With HSE06 hybrid DFT, we obtain for a (11-20)-oriented ULa2O6 surface (P-3m1) (film 3.9 angstroms in thickness) a calculated direct gap Eg,dir of 3.928 eV.
With PET-MAD-S 1.6 (machine-learned potential), we obtain for a neutral C interstitial defect in Zr4NiS8 (C2/m) (26-atom supercell, referenced to the pure elements) an energy of formation of 5.12 eV.
Experimentally, undoped GeS2 (phase not stated) has a band gap of 3.4 eV. Calculations on Te substituting for S in GeS2 (I-42d) (5% Te) with HISS yield a calculated maximum gap around the Fermi energy of 3.346 eV and a calculated energy gap between occupied and unoccupied states of 3.346 eV.
With MACE-MPA-0 (machine-learned potential), we obtain for WV3Se8 (Cm) (remark: doubtful: it includes the strain energy of another functional's geometry) an enthalpy of formation of -0.65 eV/atom.
Calculations on TiSTe (R-3m) with DFT-LDA yield a calculated band gap of 0.00 eV.
With r2SCAN meta-GGA, we obtain for a Br-for-O substitution (2-fold site) in palmierite-type Sr3V2O8 (1-in-16 replacement) (remark: doubtful: the cell's symmetry or starting geometry may have kept it from a lower structure) a d_avg (doped site to nearest atom) of 2.341 Å.
Calculations on a (100)-oriented La5Ir2Zn5 surface (C2/m) (film 11.5 angstroms in thickness) with DFT (PBEsol) yield a surface formation energy of 1.03 J/m^2.
With TASK, we obtain for a (001) slab of AgBS2 (~9 Å thick, indexed on the ordered crystal's axes, outermost S replaced by Se) a conduction band minimum below the vacuum level of 3.55 eV.